DFT results

When nitrogen at the sulfur position in CdBeS2 (Pna21, orthorhombic) (site 4a at 0.05 0.6 0.66) is calculated with HSE06, the (+/−) thermodynamic transition level above the valence band edge is 0.74 eV and the (+/−) thermodynamic transition level below the conduction band edge is 2.85 eV. When the carbon–hydrogen complex (C_{Si}–H_{i}) in β-trisilicon tetranitride is calculated with r2SCAN, the (+/−) thermodynamic transition level above the valence band edge is 2.22 eV and the (−/3−) thermodynamic transition level above the valence band edge is 3.92 eV. We ran r2SCAN with HSE06 band edges on antimony at the selenium position in ScSe2 (C2/m, monoclinic) (site 4i at 0.46 0 0.79) (remark: further charges may be stable) and found that its (3+/+) thermodynamic transition level above the valence band edge is 0.21 eV, its (3+/+) thermodynamic transition level below the conduction band edge is 0.69 eV, its (+/−) thermodynamic transition level above the valence band edge is 0.40 eV and its (+/−) thermodynamic transition level below the conduction band edge is 0.50 eV. When chlorine at the oxygen position in Rh2O3(II)-type gallium sesquioxide (site 8d at 0.15 0.39 0.4) is calculated with HSE06, the (+/0) thermodynamic transition level above the valence band edge is 4.28 eV and the (+/0) thermodynamic transition level below the conduction band edge is 0.01 eV.